DFT results

With PBEsol, we obtain for a 6-atom magnesium nucleus on the clean GaAs(110) surface (best structure from the search, no reaction with the substrate) (remark: the same calculation in r2SCAN+rVV10 missed its lab check; a larger cell may hold a lower, longer shape; the flat form isn't level) an E$_{frag}$ (4 + 2 atoms, fragments adsorbed) of 0.77 eV.